Q: What does r²SCAN give for the (0001) surface of GdAgGe (P-62m) (ending in Gd3Ge over Ag3Ge2 and, on the other side, ending in Ag3Ge2 over Gd3Ge)?
A: The mean surface excess energy per unit area is 1.53 J/m² and the mean tensile surface stress averaged over in-plane directions is 1.0 N/m.

Task: estimate the r²SCAN result for SnAl3Pt4Sr2 (100) (#115) (terminated by SrPt2AlSn over SrPt2Al2 and, on the other side, terminated by SrPt2Al2 over SrPt2AlSn).
Answer: mean surface excess energy per unit area 1.03 J/m² and mean tensile surface stress averaged over in-plane directions 1.2 N/m

Task: estimate the r²SCAN result for magnesium germanium phosphide (101) (#122) (terminated by half a layer of P over Mg).
Answer: mean surface excess energy per unit area 0.93 J/m², E_CBM − ESS (lowest unoccupied surface state) 0.57 eV and mean tensile surface stress averaged over in-plane directions 2.5 N/m

Task: estimate the r²SCAN result for Cu2Zr2Si2AsP (101) (#99) (terminated by half a layer of As over CuSi and, on the other side, terminated by half a layer of As over P).
Answer: mean surface excess energy per unit area 1.77 J/m² and mean tensile surface stress averaged over in-plane directions 1.9 N/m

Task: estimate the r²SCAN result for Zr8ON2 (001) (#12) (terminated by O over Zr4N and, on the other side, terminated by Zr4N over Zr4N).
Answer: mean surface excess energy per unit area 1.73 J/m² and mean tensile surface stress averaged over in-plane directions 2.0 N/m

Task: estimate the r²SCAN result for TiSc4N4 (110) (#87) (terminated by Ti over ScN and, on the other side, terminated by ScN over N).
Answer: mean surface excess energy per unit area 2.17 J/m² and mean tensile surface stress averaged over in-plane directions 0.2 N/m

Task: estimate the r²SCAN result for Ir4Co (100) (#87) (terminated by Co over Ir and, on the other side, terminated by Ir over Ir, Ir and Ir).
Answer: mean surface excess energy per unit area 3.08 J/m² and mean tensile surface stress averaged over in-plane directions 2.6 N/m

Task: estimate the r²SCAN result for Au5Rb7O2 (101) (#71) (terminated by Au over 2 Rb).
Answer: mean surface excess energy per unit area 0.24 J/m² and mean tensile surface stress averaged over in-plane directions -0.1 N/m

Task: estimate the r²SCAN result for Al5AuPtBa (001) (#44) (terminated by BaAl over 2 Al and Pt and, on the other side, terminated by 2 Al over Au).
Answer: mean surface excess energy per unit area 1.06 J/m² and mean tensile surface stress averaged over in-plane directions 0.1 N/m

Task: estimate the r²SCAN result for Mn4Bi3LaO12 (100) (#6) (terminated by 2 O over O, LaBiMn2, O, 2 O, 2 O and O and, on the other side, terminated by 2 O over O and Bi2Mn2).
Answer: mean surface excess energy per unit area 0.96 J/m² and mean tensile surface stress averaged over in-plane directions 1.8 N/m

Task: estimate the r²SCAN result for Sn3In4O12 (20-1) (#1) (terminated by 2 O over 2 O and O and, on the other side, terminated by O over O and O).
Answer: mean surface excess energy per unit area 1.13 J/m², occupied surface-state energy relative to the VBM 0.60 eV and mean tensile surface stress averaged over in-plane directions 3.9 N/m

Q: What does r²SCAN give for the (001) surface of Rh3PtGe4 (Pm) (ending in Ge over Rh and, on the other side, ending in Ge over Rh, Rh, Ge, Ge and Pt)?
A: The mean surface excess energy per unit area is 1.68 J/m² and the mean tensile surface stress averaged over in-plane directions is -0.4 N/m.

Q: What does r²SCAN give for Ga3Ti2Zr3 (10-11) (#193) (terminated by 2 Zr over TiGa and, on the other side, terminated by TiGa over ZrGa)?
A: The mean surface excess energy per unit area is 2.02 J/m² and the mean tensile surface stress averaged over in-plane directions is 0.9 N/m.

Task: estimate the r²SCAN result for RhNbBaAs2 (103) (#119) (terminated by Nb over As and, on the other side, terminated by Rh over As).
Answer: mean surface excess energy per unit area 0.94 J/m² and mean tensile surface stress averaged over in-plane directions 0.0 N/m

Task: estimate the r2SCAN+rVV10 result for ZrP2Se6 (0001) (#146) (terminated by 3 Se over P).
Answer: mean surface excess energy per unit area 0.13 J/m², cleavage energy 16.1 meV/Å² and mean tensile surface stress averaged over in-plane directions -0.1 N/m

Task: estimate the r²SCAN result for L12 Zn3Mn (100) (#221) (terminated by 2 Zn over MnZn and, on the other side, terminated by MnZn over 2 Zn).
Answer: mean surface excess energy per unit area 1.39 J/m² and mean tensile surface stress averaged over in-plane directions 0.6 N/m